Simulation summary

Formula & Functional & Remark & r$_{void}$,max (void center to nearest nucleus) [Å] \\
\hline
Σ11 [1$\bar{1}$0] (554)_1/($\bar{1}$$\bar{1}$8)_2 asymmetric tilt boundary in an fcc Cu bicrystal & DFT-r2SCAN & may depend on the cell's size & 2.01 \\
[1$\bar{1}$0] asymmetric tilt boundary Σ9 (111)/($\bar{1}$$\bar{1}$5) in fcc-Ir & DFT-r2SCAN & - & 2.07 \\